{"compound": "Ga2BiP", "space_group": "I-42d", "method": "HSE06", "phonon MFP at 50% of cumulative κL at 300 K from the HSE06 Boltzmann transport equation [nm]": 230.6, "4-phonon scattering normalised by total scattering for heat-transporting modes at 300 K (phonon Boltzmann equation, HSE06 hybrid DFT) [%]": 11.9}
{"compound": "Y₂GeP", "space_group": "Cmcm", "method": "HSE06", "phonon MFP at 50% of cumulative κL at 300 K from the HSE06 Boltzmann transport equation [nm]": 32.3, "4-phonon scattering normalised by total scattering for heat-transporting modes at 300 K (phonon Boltzmann equation, HSE06 hybrid DFT) [%]": 12.4}
{"compound": "Y₂NS", "space_group": "R3̄m", "method": "HSE06", "phonon MFP at 50% of cumulative κL at 300 K from the HSE06 Boltzmann transport equation [nm]": 63.8, "4-phonon scattering normalised by total scattering for heat-transporting modes at 300 K (phonon Boltzmann equation, HSE06 hybrid DFT) [%]": 9.3}
{"compound": "VOF (vanadium(III) oxyfluoride)", "space_group": "Pmn2₁", "method": "HSE06", "phonon MFP at 50% of cumulative κL at 300 K from the HSE06 Boltzmann transport equation [nm]": 26.6, "4-phonon scattering normalised by total scattering for heat-transporting modes at 300 K (phonon Boltzmann equation, HSE06 hybrid DFT) [%]": 4.2, "increase in lattice thermal conductivity on isotopic purification at 300 K (HSE06) [%]": 0.13}
{"compound": "BaSrFe₄O₈", "space_group": "P3̄1m", "method": "HSE06", "phonon MFP at 50% of cumulative κL at 300 K from the HSE06 Boltzmann transport equation [nm]": 2.1, "4-phonon scattering normalised by total scattering for heat-transporting modes at 300 K (phonon Boltzmann equation, HSE06 hybrid DFT) [%]": 27.0}
{"compound": "ZrTiInN", "space_group": "P3̄m1", "method": "HSE06", "phonon MFP at 50% of cumulative κL at 300 K from the HSE06 Boltzmann transport equation [nm]": 37.1, "4-phonon scattering normalised by total scattering for heat-transporting modes at 300 K (phonon Boltzmann equation, HSE06 hybrid DFT) [%]": 7.0, "increase in lattice thermal conductivity on isotopic purification at 300 K (HSE06) [%]": 7.87}
{"compound": "triple perovskite barium cobalt tantalate", "method": "HSE06", "phonon MFP at 50% of cumulative κL at 300 K from the HSE06 Boltzmann transport equation [nm]": 17.0, "4-phonon scattering normalised by total scattering for heat-transporting modes at 300 K (phonon Boltzmann equation, HSE06 hybrid DFT) [%]": 7.0}
{"compound": "CaFe₃O₅", "space_group": "Cmcm", "method": "HSE06", "phonon MFP at 50% of cumulative κL at 300 K from the HSE06 Boltzmann transport equation [nm]": 16.9, "4-phonon scattering normalised by total scattering for heat-transporting modes at 300 K (phonon Boltzmann equation, HSE06 hybrid DFT) [%]": 9.9}
{"compound": "Ni-diopside (CaNiSi₂O₆)", "method": "HSE06", "phonon MFP at 50% of cumulative κL at 300 K from the HSE06 Boltzmann transport equation [nm]": 24.5, "4-phonon scattering normalised by total scattering for heat-transporting modes at 300 K (phonon Boltzmann equation, HSE06 hybrid DFT) [%]": 7.1}
{"compound": "HfNbO4", "space_group": "I41md", "method": "HSE06", "phonon MFP at 50% of cumulative κL at 300 K from the HSE06 Boltzmann transport equation [nm]": 36.8, "4-phonon scattering normalised by total scattering for heat-transporting modes at 300 K (phonon Boltzmann equation, HSE06 hybrid DFT) [%]": 6.5}
{"compound": "Sr2Ru3O10", "space_group": "C2", "method": "HSE06", "phonon MFP at 50% of cumulative κL at 300 K from the HSE06 Boltzmann transport equation [nm]": 13.7, "4-phonon scattering normalised by total scattering for heat-transporting modes at 300 K (phonon Boltzmann equation, HSE06 hybrid DFT) [%]": 9.2}
{"compound": "NaGd₂Te₃", "space_group": "Immm", "method": "HSE06", "phonon MFP at 50% of cumulative κL at 300 K from the HSE06 Boltzmann transport equation [nm]": 65.4, "4-phonon scattering normalised by total scattering for heat-transporting modes at 300 K (phonon Boltzmann equation, HSE06 hybrid DFT) [%]": 16.0}
{"compound": "Mn₂VO₅", "space_group": "C2/c", "method": "HSE06", "phonon MFP at 50% of cumulative κL at 300 K from the HSE06 Boltzmann transport equation [nm]": 3.5, "4-phonon scattering normalised by total scattering for heat-transporting modes at 300 K (phonon Boltzmann equation, HSE06 hybrid DFT) [%]": 18.8}
{"compound": "Ga₂V₃O₈", "space_group": "C2/c", "method": "HSE06", "phonon MFP at 50% of cumulative κL at 300 K from the HSE06 Boltzmann transport equation [nm]": 140.3, "4-phonon scattering normalised by total scattering for heat-transporting modes at 300 K (phonon Boltzmann equation, HSE06 hybrid DFT) [%]": 2.7}
{"compound": "murdochite-type Mg₆MnO₈", "method": "HSE06", "phonon MFP at 50% of cumulative κL at 300 K from the HSE06 Boltzmann transport equation [nm]": 41.6, "4-phonon scattering normalised by total scattering for heat-transporting modes at 300 K (phonon Boltzmann equation, HSE06 hybrid DFT) [%]": 3.7}
{"compound": "Li₃Ni₅O₁₀", "space_group": "P1", "method": "HSE06", "phonon MFP at 50% of cumulative κL at 300 K from the HSE06 Boltzmann transport equation [nm]": 31.1, "4-phonon scattering normalised by total scattering for heat-transporting modes at 300 K (phonon Boltzmann equation, HSE06 hybrid DFT) [%]": 9.2}
{"compound": "Ba₂Cu₃O₅", "space_group": "Cmmm", "method": "HSE06", "phonon MFP at 50% of cumulative κL at 300 K from the HSE06 Boltzmann transport equation [nm]": 18.5, "4-phonon scattering normalised by total scattering for heat-transporting modes at 300 K (phonon Boltzmann equation, HSE06 hybrid DFT) [%]": 7.0}
{"compound": "BaZrTe₃", "space_group": "Pnma", "method": "HSE06", "phonon MFP at 50% of cumulative κL at 300 K from the HSE06 Boltzmann transport equation [nm]": 11.9, "4-phonon scattering normalised by total scattering for heat-transporting modes at 300 K (phonon Boltzmann equation, HSE06 hybrid DFT) [%]": 8.0}
{"compound": "ScCrTeO₆", "space_group": "P3̄1c", "method": "HSE06", "phonon MFP at 50% of cumulative κL at 300 K from the HSE06 Boltzmann transport equation [nm]": 50.7, "4-phonon scattering normalised by total scattering for heat-transporting modes at 300 K (phonon Boltzmann equation, HSE06 hybrid DFT) [%]": 2.5}
{"compound": "Hg₃SeS₂", "space_group": "Cc", "method": "HSE06", "phonon MFP at 50% of cumulative κL at 300 K from the HSE06 Boltzmann transport equation [nm]": 8.1, "4-phonon scattering normalised by total scattering for heat-transporting modes at 300 K (phonon Boltzmann equation, HSE06 hybrid DFT) [%]": 46.1}
{"compound": "fergusonite gadolinium orthoniobate", "method": "HSE06", "phonon MFP at 50% of cumulative κL at 300 K from the HSE06 Boltzmann transport equation [nm]": 16.4, "4-phonon scattering normalised by total scattering for heat-transporting modes at 300 K (phonon Boltzmann equation, HSE06 hybrid DFT) [%]": 9.6, "proportion of κ_lat remaining with grain-boundary scattering in 50 nm grains at 300 K (HSE06 hybrid functional) [%]": 69.3}
{"compound": "Gd₆MnPo₂", "space_group": "P6̄2m", "method": "HSE06", "phonon MFP at 50% of cumulative κL at 300 K from the HSE06 Boltzmann transport equation [nm]": 11.2, "4-phonon scattering normalised by total scattering for heat-transporting modes at 300 K (phonon Boltzmann equation, HSE06 hybrid DFT) [%]": 7.4}
{"compound": "In₂VO₅", "space_group": "Pna2₁", "method": "HSE06", "phonon MFP at 50% of cumulative κL at 300 K from the HSE06 Boltzmann transport equation [nm]": 43.1, "4-phonon scattering normalised by total scattering for heat-transporting modes at 300 K (phonon Boltzmann equation, HSE06 hybrid DFT) [%]": 3.9, "proportion of κ_lat remaining with grain-boundary scattering in 50 nm grains at 300 K (HSE06 hybrid functional) [%]": 58.9}
{"compound": "Sc2GeO5", "space_group": "C2/c", "method": "HSE06", "phonon MFP at 50% of cumulative κL at 300 K from the HSE06 Boltzmann transport equation [nm]": 81.7, "average isotopically pure lattice thermal conductivity at 300 K (BTE, HSE06) [W/(m K)]": 9.92, "4-phonon scattering normalised by total scattering for heat-transporting modes at 300 K (phonon Boltzmann equation, HSE06 hybrid DFT) [%]": 3.0, "phonon thermal conductivity in the direction of highest conductivity at 300 K from HSE06 Boltzmann transport calculations [W/(m K)]": 10.73}
{"compound": "Nd2SnTe", "space_group": "I41/amd", "method": "HSE06", "phonon MFP at 50% of cumulative κL at 300 K from the HSE06 Boltzmann transport equation [nm]": 51.4, "4-phonon scattering normalised by total scattering for heat-transporting modes at 300 K (phonon Boltzmann equation, HSE06 hybrid DFT) [%]": 13.4, "increase in lattice thermal conductivity on isotopic purification at 300 K (HSE06) [%]": 7.2}
{"compound": "WMo₂O₆", "space_group": "P4₂/mnm", "method": "HSE06", "phonon MFP at 50% of cumulative κL at 300 K from the HSE06 Boltzmann transport equation [nm]": 27.4, "4-phonon scattering normalised by total scattering for heat-transporting modes at 300 K (phonon Boltzmann equation, HSE06 hybrid DFT) [%]": 11.5}
{"compound": "Y₂W₂O₉", "space_group": "P2₁/c", "method": "HSE06", "phonon MFP at 50% of cumulative κL at 300 K from the HSE06 Boltzmann transport equation [nm]": 20.4, "4-phonon scattering normalised by total scattering for heat-transporting modes at 300 K (phonon Boltzmann equation, HSE06 hybrid DFT) [%]": 4.0}
{"compound": "O3-type sodium thiochromite", "method": "HSE06", "phonon MFP at 50% of cumulative κL at 300 K from the HSE06 Boltzmann transport equation [nm]": 18.8, "4-phonon scattering normalised by total scattering for heat-transporting modes at 300 K (phonon Boltzmann equation, HSE06 hybrid DFT) [%]": 14.6}
{"compound": "CsNiAsO₄", "space_group": "R3̄", "method": "HSE06", "phonon MFP at 50% of cumulative κL at 300 K from the HSE06 Boltzmann transport equation [nm]": 45.9, "4-phonon scattering normalised by total scattering for heat-transporting modes at 300 K (phonon Boltzmann equation, HSE06 hybrid DFT) [%]": 6.2}
{"compound": "Hf₃Al₃N", "space_group": "Fd3̄m", "method": "HSE06", "phonon MFP at 50% of cumulative κL at 300 K from the HSE06 Boltzmann transport equation [nm]": 51.3, "4-phonon scattering normalised by total scattering for heat-transporting modes at 300 K (phonon Boltzmann equation, HSE06 hybrid DFT) [%]": 2.7}
{"compound": "Ca₂LaRuO₆", "space_group": "Pc", "method": "HSE06", "phonon MFP at 50% of cumulative κL at 300 K from the HSE06 Boltzmann transport equation [nm]": 27.1, "4-phonon scattering normalised by total scattering for heat-transporting modes at 300 K (phonon Boltzmann equation, HSE06 hybrid DFT) [%]": 11.7}
{"compound": "GaCrSbO₆", "space_group": "P4₂nm", "method": "HSE06", "phonon MFP at 50% of cumulative κL at 300 K from the HSE06 Boltzmann transport equation [nm]": 43.4, "4-phonon scattering normalised by total scattering for heat-transporting modes at 300 K (phonon Boltzmann equation, HSE06 hybrid DFT) [%]": 2.9}